Within r2SCAN meta-GGA, YSc2Pd4Zn (11-20) (R-3m, rhombohedral) (slab thickness = 9.1 Å) is found to have a work function Φ of 3.55 eV.
Within r2SCAN+SOC, Ta4GaTeSe3S4 (R3m) is found to have a density of electronic states g(E) within roughly 0.4 eV on either side of the Fermi level of 0.295 states/eV per atom.
KHI2 (1 0 0) (I4/mcm, tetragonal) (slab thickness = 7.9 Å) was studied in DFT-LDA, where its theoretical direct gap Eg,dir equals 4.628 eV.
Within mBEEF, Ti5MoSi4 (P4/m, tetragonal) is found to have a formation energy of -0.72 eV atom⁻¹.
Within r2SCAN meta-GGA, WSi7C8 (Pm) is found to have a density of electronic states g(E) within roughly 0.4 eV on either side of the Fermi level of 0.130 states/eV per atom.
AlBr4 (P-1, triclinic) was studied in r2SCAN+D3(BJ), where its lattice parameter along the a axis equals 6.749 Å, its lattice constant b equals 7.106 Å and its unit-cell edge length c equals 7.405 Å.
Within r2SCAN+D3(BJ), a free-standing 2D crystal of orthorhombic SiAs2 (1-layer slab) is found to have an electron affinity χ of 3.81 eV.
Within HSE06 hybrid DFT, a neutral O interstitial in Ti4GaAlN2 (P-6m2, hexagonal) (cell size N_atoms = 32) is found to have a density of electronic states g(E) within roughly 0.4 eV on either side of the Fermi level of 0.304 states/eV per atom.
Substitutional Mn on the Cu site (site 2 of 2) in Cu3PSe4 (Pmn21, orthorhombic) (site fraction 1/12) was studied in SevenNet-l3i5 (machine-learned potential), where its energy of substitution equals -0.38 eV.
delta′-NbN (P63/mmc, hexagonal) was studied in r2SCAN+SOC, where its density of electronic states g(E) within roughly 0.4 eV on either side of the Fermi level equals 0.194 states/eV per atom.
The (11-20) surface of ZrCuGa (P-6m2) (8.3 Å film) was studied in DFT (PBEsol) (remark: doubtful: the cells may differ in a second way, such as a distortion that only some of them made, so their differences needn't come from the stated change), where its density of electronic states g(E) within roughly 0.2 eV on either side of the Fermi level equals 0.859 states/eV per atom.
BaScIrO6 (11-20) (P312, trigonal) (slab thickness = 8.0 Å) was studied in HSE06 hybrid DFT, where its theoretical energy gap equals 0.00 eV.